Calculated properties

According to r2SCAN+rVV10, Cs2(C6HO4Cl2)2(C6H2O4Cl2)·6H2O [P-1] has a 24 component of the elastic stiffness tensor in Voigt notation of 2.5 GPa, a 25 component of the elastic stiffness tensor in Voigt notation of 0.2 GPa, a 26 component of the elastic stiffness tensor in Voigt notation of 1.1 GPa, a 34 component of the elastic stiffness tensor in Voigt notation of 0.4 GPa, a 35 component of the elastic stiffness tensor in Voigt notation of -0.4 GPa and a 36 component of the elastic stiffness tensor in Voigt notation of 1.3 GPa.
At the DFT-r2SCAN level, LaRh2Ir3 [P6/mmm] shows a 11 component of the elastic stiffness tensor in Voigt notation of 319 GPa, a 12 component of the elastic stiffness tensor in Voigt notation of 169 GPa, a 13 component of the elastic stiffness tensor in Voigt notation of 151 GPa, a 33 component of the elastic stiffness tensor in Voigt notation of 420 GPa and a 44 component of the elastic stiffness tensor in Voigt notation of 92.0 GPa.
According to DFT-r2SCAN, Fe3Ni4 [Immm] has a 44 component of the elastic stiffness tensor in Voigt notation of 131 GPa, a 55 component of the elastic stiffness tensor in Voigt notation of 42.5 GPa and a 66 component of the elastic stiffness tensor in Voigt notation of 107 GPa.
According to DFT-r2SCAN, Mn2FeAuN [P4/mmm] has a 11 component of the elastic stiffness tensor in Voigt notation of 278 GPa, a 12 component of the elastic stiffness tensor in Voigt notation of 86.1 GPa, a 13 component of the elastic stiffness tensor in Voigt notation of 109 GPa, a 33 component of the elastic stiffness tensor in Voigt notation of 332 GPa, a 44 component of the elastic stiffness tensor in Voigt notation of 53.5 GPa and a 66 component of the elastic stiffness tensor in Voigt notation of 87.8 GPa.
At the DFT-r2SCAN level, Y2Fe2Sn2C [C2/m] shows a 46 component of the elastic stiffness tensor in Voigt notation of -1.6 GPa.
According to DFT-r2SCAN, ordered Ba0.5Sr0.5 [P2_1/m] has a 44 component of the elastic stiffness tensor in Voigt notation of 8.4 GPa, a 55 component of the elastic stiffness tensor in Voigt notation of 5.3 GPa, a 66 component of the elastic stiffness tensor in Voigt notation of 5.5 GPa, a 15 component of the elastic stiffness tensor in Voigt notation of 0.0 GPa, a 25 component of the elastic stiffness tensor in Voigt notation of -3.5 GPa and a 35 component of the elastic stiffness tensor in Voigt notation of 3.6 GPa.
At the DFT-r2SCAN level, YScPd4Zn2 [R-3m] shows a 11 component of the elastic stiffness tensor in Voigt notation of 175 GPa, a 12 component of the elastic stiffness tensor in Voigt notation of 108 GPa, a 13 component of the elastic stiffness tensor in Voigt notation of 86.8 GPa, a 33 component of the elastic stiffness tensor in Voigt notation of 97.2 GPa, a 44 component of the elastic stiffness tensor in Voigt notation of 29.8 GPa and a 14 component of the elastic stiffness tensor in Voigt notation of -23.6 GPa.
According to DFT-r2SCAN, AgZr3S6 [R-3] has a 15 component of the elastic stiffness tensor in Voigt notation of 1.9 GPa.
At the DFT-r2SCAN level, CaMgSi [P21/m] shows a 44 component of the elastic stiffness tensor in Voigt notation of 48.7 GPa, a 55 component of the elastic stiffness tensor in Voigt notation of 43.8 GPa, a 66 component of the elastic stiffness tensor in Voigt notation of 49.9 GPa, a 15 component of the elastic stiffness tensor in Voigt notation of -2.5 GPa, a 25 component of the elastic stiffness tensor in Voigt notation of 1.2 GPa and a 35 component of the elastic stiffness tensor in Voigt notation of 0.5 GPa.
At the DFT-r2SCAN level, TiCu7Al5 [Imm2] shows a 44 component of the elastic stiffness tensor in Voigt notation of 65.2 GPa, a 55 component of the elastic stiffness tensor in Voigt notation of 82.2 GPa and a 66 component of the elastic stiffness tensor in Voigt notation of 75.4 GPa.
At the DFT-r2SCAN level, Pr3Si2O7Cl3 [P2_1] shows a 46 component of the elastic stiffness tensor in Voigt notation of 2.6 GPa.
According to DFT-r2SCAN, Sc2Nb2C3 [C2/m] has a 11 component of the elastic stiffness tensor in Voigt notation of 280 GPa, a 12 component of the elastic stiffness tensor in Voigt notation of 79.2 GPa, a 13 component of the elastic stiffness tensor in Voigt notation of 109 GPa, a 22 component of the elastic stiffness tensor in Voigt notation of 367 GPa, a 23 component of the elastic stiffness tensor in Voigt notation of 78.7 GPa and a 33 component of the elastic stiffness tensor in Voigt notation of 361 GPa.
According to r2SCAN+rVV10, C9H10EuNO12 [P-1] has a 11 component of the elastic stiffness tensor in Voigt notation of 82.5 GPa, a 12 component of the elastic stiffness tensor in Voigt notation of 13.6 GPa, a 13 component of the elastic stiffness tensor in Voigt notation of 19.6 GPa, a 22 component of the elastic stiffness tensor in Voigt notation of 35.8 GPa, a 23 component of the elastic stiffness tensor in Voigt notation of 26.5 GPa and a 33 component of the elastic stiffness tensor in Voigt notation of 48.1 GPa.
At the DFT-r2SCAN level, Tl2SeO4 [P2_12_12_1] shows a 44 component of the elastic stiffness tensor in Voigt notation of 10.3 GPa, a 55 component of the elastic stiffness tensor in Voigt notation of 9.9 GPa and a 66 component of the elastic stiffness tensor in Voigt notation of 9.4 GPa.
According to DFT-r2SCAN, Zr2Mn4Al3C3 [C2/c] has a 11 component of the elastic stiffness tensor in Voigt notation of 307 GPa, a 12 component of the elastic stiffness tensor in Voigt notation of 53.9 GPa, a 13 component of the elastic stiffness tensor in Voigt notation of 62.0 GPa, a 22 component of the elastic stiffness tensor in Voigt notation of 302 GPa, a 23 component of the elastic stiffness tensor in Voigt notation of 59.5 GPa and a 33 component of the elastic stiffness tensor in Voigt notation of 269 GPa.
According to DFT-r2SCAN, Ca5Zn4Ge [P4/mmm] has a 11 component of the elastic stiffness tensor in Voigt notation of 55.5 GPa, a 12 component of the elastic stiffness tensor in Voigt notation of 31.8 GPa, a 13 component of the elastic stiffness tensor in Voigt notation of 29.4 GPa, a 33 component of the elastic stiffness tensor in Voigt notation of 58.4 GPa, a 44 component of the elastic stiffness tensor in Voigt notation of 35.6 GPa and a 66 component of the elastic stiffness tensor in Voigt notation of 34.4 GPa.
According to DFT-r2SCAN, UGa3 [Pm-3m] has a 11 component of the elastic stiffness tensor in Voigt notation of 166 GPa, a 12 component of the elastic stiffness tensor in Voigt notation of 55.8 GPa and a 44 component of the elastic stiffness tensor in Voigt notation of 71.2 GPa.
At the DFT-r2SCAN level, Ti2Co3Pt3 [Pmmm] shows a 11 component of the elastic stiffness tensor in Voigt notation of 351 GPa, a 12 component of the elastic stiffness tensor in Voigt notation of 163 GPa, a 13 component of the elastic stiffness tensor in Voigt notation of 144 GPa, a 22 component of the elastic stiffness tensor in Voigt notation of 332 GPa, a 23 component of the elastic stiffness tensor in Voigt notation of 177 GPa and a 33 component of the elastic stiffness tensor in Voigt notation of 289 GPa.
According to r2SCAN+rVV10, C9H15NO7S [P1] has a 45 component of the elastic stiffness tensor in Voigt notation of 0.5 GPa, a 46 component of the elastic stiffness tensor in Voigt notation of 0.6 GPa and a 56 component of the elastic stiffness tensor in Voigt notation of 0.7 GPa.
At the DFT-r2SCAN level, Zr2Ta2C3 [C2/m] shows a 11 component of the elastic stiffness tensor in Voigt notation of 372 GPa, a 12 component of the elastic stiffness tensor in Voigt notation of 124 GPa, a 13 component of the elastic stiffness tensor in Voigt notation of 149 GPa, a 22 component of the elastic stiffness tensor in Voigt notation of 429 GPa, a 23 component of the elastic stiffness tensor in Voigt notation of 99.6 GPa and a 33 component of the elastic stiffness tensor in Voigt notation of 447 GPa.
According to DFT-r2SCAN, LaCu2In2 [C2/m] has a 11 component of the elastic stiffness tensor in Voigt notation of 99.0 GPa, a 12 component of the elastic stiffness tensor in Voigt notation of 55.7 GPa, a 13 component of the elastic stiffness tensor in Voigt notation of 55.9 GPa, a 22 component of the elastic stiffness tensor in Voigt notation of 107 GPa, a 23 component of the elastic stiffness tensor in Voigt notation of 58.9 GPa and a 33 component of the elastic stiffness tensor in Voigt notation of 130 GPa.
According to DFT-r2SCAN, CuH4P2O6 [P2_1/c] has a 44 component of the elastic stiffness tensor in Voigt notation of 18.2 GPa, a 55 component of the elastic stiffness tensor in Voigt notation of 11.9 GPa, a 66 component of the elastic stiffness tensor in Voigt notation of 30.2 GPa, a 15 component of the elastic stiffness tensor in Voigt notation of -9.7 GPa, a 25 component of the elastic stiffness tensor in Voigt notation of -10.7 GPa and a 35 component of the elastic stiffness tensor in Voigt notation of -0.2 GPa.
At the r2SCAN+rVV10 level, BaSnP [P4/nmm] shows a 11 component of the elastic stiffness tensor in Voigt notation of 58.6 GPa, a 12 component of the elastic stiffness tensor in Voigt notation of 45.4 GPa, a 13 component of the elastic stiffness tensor in Voigt notation of 9.0 GPa, a 33 component of the elastic stiffness tensor in Voigt notation of 120 GPa, a 44 component of the elastic stiffness tensor in Voigt notation of 6.6 GPa and a 66 component of the elastic stiffness tensor in Voigt notation of 41.0 GPa.
At the r2SCAN+U level, quadruple perovskite LaCu3Fe4O12 shows a 11 component of the elastic stiffness tensor in Voigt notation of 343 GPa, a 12 component of the elastic stiffness tensor in Voigt notation of 138 GPa and a 44 component of the elastic stiffness tensor in Voigt notation of 103 GPa.
At the r2SCAN+rVV10 level, CsCuAs [C2/m] shows a 44 component of the elastic stiffness tensor in Voigt notation of 10.8 GPa, a 55 component of the elastic stiffness tensor in Voigt notation of 8.1 GPa, a 66 component of the elastic stiffness tensor in Voigt notation of 9.4 GPa, a 15 component of the elastic stiffness tensor in Voigt notation of -0.9 GPa, a 25 component of the elastic stiffness tensor in Voigt notation of 2.1 GPa and a 35 component of the elastic stiffness tensor in Voigt notation of 0.1 GPa.
According to DFT-r2SCAN, Sc2ZrRu3Si3 [Amm2] has a 44 component of the elastic stiffness tensor in Voigt notation of 110 GPa, a 55 component of the elastic stiffness tensor in Voigt notation of 133 GPa and a 66 component of the elastic stiffness tensor in Voigt notation of 132 GPa.
At the DFT-r2SCAN level, Zr4AgIn5 [P4/mmm] shows a 11 component of the elastic stiffness tensor in Voigt notation of 160 GPa, a 12 component of the elastic stiffness tensor in Voigt notation of 50.5 GPa, a 13 component of the elastic stiffness tensor in Voigt notation of 80.9 GPa, a 33 component of the elastic stiffness tensor in Voigt notation of 128 GPa, a 44 component of the elastic stiffness tensor in Voigt notation of 68.8 GPa and a 66 component of the elastic stiffness tensor in Voigt notation of 32.0 GPa.
According to DFT-r2SCAN, ordered CdSiAs0.5P1.5 [C2] has a 46 component of the elastic stiffness tensor in Voigt notation of 1.2 GPa.
At the DFT-r2SCAN level, Ca3V2O3S4 [P6_3] shows a 11 component of the elastic stiffness tensor in Voigt notation of 80.7 GPa, a 12 component of the elastic stiffness tensor in Voigt notation of 58.6 GPa, a 13 component of the elastic stiffness tensor in Voigt notation of 42.4 GPa, a 33 component of the elastic stiffness tensor in Voigt notation of 95.3 GPa and a 44 component of the elastic stiffness tensor in Voigt notation of 20.5 GPa.
At the DFT-r2SCAN level, Hf3Cu2Zn7 [R-3m] shows a 11 component of the elastic stiffness tensor in Voigt notation of 205 GPa, a 12 component of the elastic stiffness tensor in Voigt notation of 86.4 GPa, a 13 component of the elastic stiffness tensor in Voigt notation of 92.3 GPa, a 33 component of the elastic stiffness tensor in Voigt notation of 212 GPa, a 44 component of the elastic stiffness tensor in Voigt notation of 68.0 GPa and a 14 component of the elastic stiffness tensor in Voigt notation of -0.5 GPa.
At the r2SCAN+U level, Mg2Mo3O8 [P63mc] shows a 11 component of the elastic stiffness tensor in Voigt notation of 359 GPa, a 12 component of the elastic stiffness tensor in Voigt notation of 134 GPa, a 13 component of the elastic stiffness tensor in Voigt notation of 104 GPa, a 33 component of the elastic stiffness tensor in Voigt notation of 245 GPa and a 44 component of the elastic stiffness tensor in Voigt notation of 60.7 GPa.
According to r2SCAN+rVV10, BaAgAuGeSe4 [C2] has a 46 component of the elastic stiffness tensor in Voigt notation of -4.0 GPa.